{"compound": "cell of 16 SrO formula units in the NaCl structure with 8 Ba substituting for Sr", "system": "SQS, no configurational averaging, zero stress, space group: P1, pseudocubic axes: a ≤ b ≤ c", "method": "r2SCAN+rVV10", "remark": "not checked against measurements; includes local shifts around the defects", "average Sr polar off-centering along a [Å]": 0.002, "mean Sr polar displacement ⟨ub⟩ [Å]": 0.002, "avg. Sr polar shift ∥ c [Å]": 0.002, "ionic polarization calculated from formal charges [μC/cm2]": 0.5}